Compound & Space group & Functional & Cell volume per atom [Å3/atom] \\
\hline
Ba$_6$NiAu & P-31c & MACE-MPA-0 (machine-learned potential) & 51 \\